Computed values

r2SCAN+rVV10 gives trigonal Mg2CaCs3Cl9 (P-3m1) a quadrupole coupling size (Mg) of 0.157 MHz and a highest NQR line (Mg) of 0.047 MHz.
r2SCAN meta-GGA predicts that tetragonal Cu2TaZrGe4 (P4mm) has a quadrupole coupling size (Ta) of 747 MHz, a highest NQR line (Ta) of 160 MHz, a field gradient Vzz (Cu) of 1.81 ×10²¹ V/m², a field gradient's asymmetry (Cu) of 0.01, a quadrupole coupling size (Cu) of 9.63 MHz and a highest NQR line (Cu) of 4.81 MHz.
r2SCAN meta-GGA gives tetragonal GaNi3Sr2Ge4 (P-4m2) a quadrupole coupling size (Ga) of 13.6 MHz and a highest NQR line (Ga) of 6.78 MHz.
r2SCAN meta-GGA predicts that trigonal ZrLaSbO6 (P-31c) has a quadrupole coupling size (Zr) of 29.3 MHz, a highest NQR line (Zr) of 8.80 MHz, a field gradient Vzz (Sb) of 1.75 ×10²¹ V/m², a field gradient's asymmetry (Sb) of 0.00, a quadrupole coupling size (Sb) of 22.9 MHz and a highest NQR line (Sb) of 6.88 MHz.
r2SCAN meta-GGA predicts that orthorhombic BiTi4N (Cmcm) has a quadrupole coupling size (N) of 0.806 MHz and a highest NQR line (N) of 0.615 MHz.
r2SCAN meta-GGA predicts that Y4CoAl (F-43m) has a quadrupole coupling size (Al) of 3.80 MHz and a highest NQR line (Al) of 1.14 MHz.
r2SCAN meta-GGA gives orthorhombic AgCaSrSi3 (Fmmm) a quadrupole coupling size (Ca) of 0.156 MHz, a highest NQR line (Ca) of 0.032 MHz, a field gradient Vzz (Ag) of 15.0 ×10²¹ V/m² and a field gradient's asymmetry (Ag) of 0.14.
r2SCAN meta-GGA predicts that cubic MnLiNa2H6 (Fm-3m) has a quadrupole coupling size (Li) of 0.0050 MHz, a highest NQR line (Li) of 0.0025 MHz, a field gradient Vzz (Mn) of 13.7 ×10²¹ V/m², a field gradient's asymmetry (Mn) of 0.00, a quadrupole coupling size (Mn) of 109 MHz and a highest NQR line (Mn) of 32.8 MHz.
r2SCAN meta-GGA predicts that orthorhombic Ru5Cr2V (Fmm2) has a quadrupole coupling size (Cr) of 2.40 MHz and a highest NQR line (Cr) of 1.21 MHz.
r2SCAN meta-GGA predicts that Ti2Co3Ni (R-3m) has a quadrupole coupling size (Co) of 34.6 MHz, a highest NQR line (Co) of 6.94 MHz, a field gradient Vzz (Ni) of -3.75 ×10²¹ V/m², a field gradient's asymmetry (Ni) of 0.00, a quadrupole coupling size (Ni) of 14.7 MHz and a highest NQR line (Ni) of 7.34 MHz.
r2SCAN meta-GGA predicts that orthorhombic lanthanum silver oxysulfide (LaAgOS) (Pcca) has a quadrupole coupling size (S) of 9.94 MHz and a highest NQR line (S) of 5.66 MHz.
r2SCAN meta-GGA predicts that tetragonal Ga3MgBa (I-4m2) has a quadrupole coupling size (Mg) of 6.69 MHz and a highest NQR line (Mg) of 2.01 MHz.
r2SCAN+rVV10 predicts that triclinic C13H13FN2OS (P-1) has a quadrupole coupling size (S) of 34.8 MHz, a highest NQR line (S) of 18.4 MHz, a field gradient Vzz (F) of 27.2 ×10²¹ V/m² and a field gradient's asymmetry (F) of 0.17.
r2SCAN meta-GGA gives tetragonal AlPd2Mg (P4/mmm) a quadrupole coupling size (Pd) of 18.3 MHz, a highest NQR line (Pd) of 5.49 MHz, a field gradient Vzz (Al) of -0.29 ×10²¹ V/m², a field gradient's asymmetry (Al) of 0.00, a quadrupole coupling size (Al) of 1.04 MHz and a highest NQR line (Al) of 0.313 MHz.
r2SCAN+rVV10 gives tetragonal CaRbIBr2 (P4mm) a quadrupole coupling size (Ca) of 1.54 MHz, a highest NQR line (Ca) of 0.329 MHz, a field gradient Vzz (I) of 11.1 ×10²¹ V/m², a field gradient's asymmetry (I) of 0.00, a quadrupole coupling size (I) of 185 MHz and a highest NQR line (I) of 55.6 MHz.
r2SCAN meta-GGA gives SrRu2Al9 (P6/mmm) a quadrupole coupling size (Ru) of 47.7 MHz and a highest NQR line (Ru) of 14.3 MHz.
r2SCAN meta-GGA predicts that hexagonal GaNiNb (P-6m2) has a quadrupole coupling size (Ni) of 18.0 MHz, a highest NQR line (Ni) of 8.99 MHz, a field gradient Vzz (Ga) of 8.02 ×10²¹ V/m², a field gradient's asymmetry (Ga) of 0.00, a quadrupole coupling size (Ga) of 33.1 MHz and a highest NQR line (Ga) of 16.6 MHz.
r2SCAN meta-GGA gives rhombohedral InRu2NiSc4 (R-3m) a quadrupole coupling size (Ru) of 11.1 MHz, a highest NQR line (Ru) of 3.34 MHz, a field gradient Vzz (In) of -1.81 ×10²¹ V/m², a field gradient's asymmetry (In) of 0.00, a quadrupole coupling size (In) of 33.8 MHz and a highest NQR line (In) of 5.64 MHz.
r2SCAN+rVV10 gives tetragonal TiLi2Rb2S4 (P4_2/mcm) a quadrupole coupling size (Li) of 0.057 MHz, a highest NQR line (Li) of 0.029 MHz, a field gradient Vzz (Ti) of 0.28 ×10²¹ V/m², a field gradient's asymmetry (Ti) of 0.00, a quadrupole coupling size (Ti) of 1.66 MHz and a highest NQR line (Ti) of 0.356 MHz.
r2SCAN meta-GGA predicts that tetragonal ordered Zr0.5Ti0.5Pd7 (P4/mmm) has a quadrupole coupling size (Ti) of 8.23 MHz and a highest NQR line (Ti) of 1.76 MHz.
r2SCAN meta-GGA gives TiPd2Ag (P4/mmm) a quadrupole coupling size (Pd) of 80.5 MHz, a highest NQR line (Pd) of 24.1 MHz, a field gradient Vzz (Ag) of 6.86 ×10²¹ V/m² and a field gradient's asymmetry (Ag) of 0.00.
r2SCAN meta-GGA gives tetragonal In4Ag3PdBa2 (P-4m2) a quadrupole coupling size (Pd) of 100 MHz and a highest NQR line (Pd) of 30.0 MHz.
r2SCAN+rVV10 predicts that C12H21F2NO3S (P21) has a quadrupole coupling size (S) of 34.0 MHz and a highest NQR line (S) of 17.6 MHz.
r2SCAN meta-GGA gives triclinic WCaSrBaO6 (P-1) a quadrupole coupling size (Sr) of 47.2 MHz and a highest NQR line (Sr) of 7.79 MHz.